V3Mn (110) in Fm-3m, cubic, d_slab = 6.1 Å
functional: MACE-MPA-0 (machine-learned potential)
E_surf: 2.61 J/m²

MgLaPd in P-62m, (10-10) surface, 6.6 Å film
functional: DFT-HSE06
remark: doubtful: it includes the strain energy of another functional's geometry
E_surf: 1.01 J/m²

WCo5Al4 in P4/mmm, (110) surface, 7.8 Å film
functional: DFT-PBEsol
E_surf: 2.64 J/m²

Ag2HgSnS3Te (010) in Cm, monoclinic, d_slab = 4.1 Å
functional: DFT-HSE06
E_surf: 0.32 J/m²

MoRh2Al (110) in P4/mmm, tetragonal, d_slab = 7.9 Å
functional: vdW-DF-cx
remark: doubtful: it includes the strain energy of another functional's geometry
E_surf: 2.87 J/m²

Cd5S4Te (100) in I-4m2, tetragonal, d_slab = 4.2 Å
functional: PET-MAD-S 1.6 (machine-learned potential)
E_surf: 0.34 J/m²

CdZnSeTe (010) in Cc, monoclinic, d_slab = 12.9 Å
functional: DFT-HSE06
E_surf: 0.28 J/m²

tellurium (311) in Pm-3m, cubic, d_slab = 9.5 Å
functional: DFT-PBEsol
E_surf: 0.33 J/m²

AuGaSe2 (101) in P42/m, tetragonal, d_slab = 17.6 Å
functional: DFT (LDA)
remark: doubtful: it includes the strain energy of another functional's geometry
E_surf: 0.31 J/m²

HfIrAl2 (010) in Cmcm, orthorhombic, d_slab = 14.3 Å
functional: DFT-HSE06
remark: doubtful: it includes the strain energy of another functional's geometry
E_surf: 1.99 J/m²

SrSn2Ge2 (11-20) in P-3m1, trigonal, d_slab = 9.6 Å
functional: PET-MAD-S 1.6 (machine-learned potential)
E_surf: 0.49 J/m²

Ag2Zn3Ga2 in C2/m, (001) surface, 6.5 Å film
functional: PET-OMAD-S (machine-learned potential)
E_surf: 0.80 J/m²